Simulation summary

formula; symmetry; system; method; result
tetragonal Pd4Zn2GaSn; P4/mmm; -; DFT (r2SCAN); "lattice parameter a 4.320 angstrom; unit cell dimension c 6.456 angstrom"
tetragonal Ge3Si5; P-4m2; -; DFT (r2SCAN); "lattice parameter a 3.906 angstrom; unit cell dimension c 11.02 angstrom"
tetragonal BaAg2F8; I422; substitutional Au impurity at the Ag site (Au_Ag), 1 out of 6; hybrid DFT (HSE06); "lattice parameter a 5.856 angstrom; unit cell dimension c 11.93 angstrom; mean dopant–neighbour distance over the 4 closest atoms 1.921 angstrom; ΔV/V (per-atom volumes) 0.694 %"
monoclinic Ag4Cu5; Cm; substitutional Co impurity at the Cu site (Co_Cu) (site 2 of 5), 1 out of 20; DFT (r2SCAN); "lattice parameter a 3.997 angstrom; cell length b 3.994 angstrom; unit cell dimension c 16.00 angstrom; mean dopant–neighbour distance over the 13 closest atoms 2.692 angstrom; ΔV/V (per-atom volumes) 0.124 %"
trigonal ZrTi2Te6; P-31m; -; r²SCAN+rVV10; "lattice parameter a 6.702 angstrom; unit cell dimension c 6.630 angstrom; mass per unit volume 6.134 g/cm³; average nearest-neighbor distance 2.798 angstrom; mean layer spacing 6.630 angstrom"
HfTiSnS6; R3; -; rVV10; "lattice parameter a 6.293 angstrom; unit cell dimension c 17.51 angstrom; mass per unit volume 4.459 g/cm³; average nearest-neighbor distance 2.493 angstrom; mean layer spacing 5.837 angstrom"
rhombohedral Ag3Ga2Al6; R-3m; -; DFT (r2SCAN); "lattice parameter a 2.924 angstrom; unit cell dimension c 73.27 angstrom"
hexagonal NbNiB; P-62m; substitutional Fe impurity at the Ni site (Fe_Ni), 1 out of 9; DFT (r2SCAN); "lattice parameter a 5.912 angstrom; unit cell dimension c 3.280 angstrom; mean dopant–neighbour distance over the 12 closest atoms 2.489 angstrom; ΔV/V (per-atom volumes) 0.226 %"